Simulation summary

| formula | space group | case | method | displacement of P from the ideal lattice site [angstrom] |
|---|---|---|---|---|
| copper | #225 | interstitial boron atom paired with a substitutional phosphorus atom on the copper site, cell with 108 lattice sites, defect–defect distance 3.40 Å, 3 bridging host atoms, B 6-fold coordinated to Cu | r²SCAN | 0.13 |